DFT results

According to r²SCAN, the (10-4) surface of G-type praseodymium pyrosilicate has a surface energy per unit area of 1.10 J/m². At the r2SCAN+rVV10 level, the (011) surface of CsLiYTe3 (space group Cmcm) shows a surface energy per unit area of 0.25 J/m². According to r2SCAN+rVV10, the (110) surface of LiAgPbSiS4 (space group I-4) has a surface energy per unit area of 0.56 J/m². According to r²SCAN, the (101) surface of CuGaSi2As4 (space group I-4) has a surface energy per unit area of 0.88 J/m². According to r²SCAN, the (13-41) surface of rhombohedral BeGa2O4 (space group R-3) has a surface energy per unit area of 1.47 J/m². At the r2SCAN+rVV10 level, the (211) surface of tetragonal ZnIn2SnAs4 (space group I-42m) shows a surface energy per unit area of 0.81 J/m². According to r²SCAN, the (1-10) surface of triclinic Ba4La4AlTi7O21N3 (space group P1) has a surface energy per unit area of 1.12 J/m². According to r²SCAN, the (210) surface of tetragonal Tl2HgCdO4 (space group P4/mmm) has a surface energy per unit area of 0.02 J/m². According to r²SCAN, the (100) surface of Fe8Co3Pt (space group I4/mmm) has a surface energy per unit area of 2.46 J/m². At the r²SCAN level, the (101) surface of Pd2AgHg (space group P4/mmm) shows a surface energy per unit area of 1.25 J/m². At the r²SCAN level, the (010) surface of monoclinic Ti3SnO7 (space group P2_1/m) shows a surface energy per unit area of 0.65 J/m². According to r2SCAN+rVV10, the (110) surface of MgHg2Se3 (space group Cmc21) has a surface energy per unit area of 0.34 J/m². According to r²SCAN, the (201) surface of LaMnB4 (space group Cmmm) has a surface energy per unit area of 1.72 J/m². According to r²SCAN, the (001) surface of Pd2GeAs (space group Pmn21) has a surface energy per unit area of 0.77 J/m². At the r²SCAN level, the (110) surface of triclinic CoOs2As6 (space group P-1) (spin polarization neglected) shows a surface energy per unit area of 1.49 J/m². According to r²SCAN, the (10-11) surface of rhombohedral CdGe8S (space group R3m) has a surface energy per unit area of 0.93 J/m². At the r²SCAN level, the (11-28) surface of Zr4BeB7 (space group P-6m2) shows a surface energy per unit area of 2.95 J/m². At the r2SCAN+rVV10 level, the (021) surface of monoclinic Cs2ZnSnS4 (space group C2/c) shows a surface energy per unit area of 0.38 J/m². According to r²SCAN, the (103) surface of Hf2CoRhSb2 (space group I-42d) (no spin) (remark: may be polar) has a surface energy per unit area of 1.93 J/m². According to r²SCAN, the (101) surface of monoclinic Nd4TaN5 (space group C2/m) has a surface energy per unit area of 1.00 J/m². At the r²SCAN level, the (11-22) surface of trigonal Mg6Sn2Sb (space group P-3m1) shows a surface energy per unit area of 0.48 J/m². At the GGA-PBEsol level, the (21-31) surface of rhombohedral Nd3Th4N7 (space group R3) shows a surface energy per unit area of 1.53 J/m². At the r²SCAN level, the (001) surface of tetragonal Pd4Zn2As (space group P4/mmm) shows a surface energy per unit area of 0.90 J/m². At the r²SCAN level, the (10-10) surface of hexagonal Y3Si5 shows a surface energy per unit area of 0.91 J/m².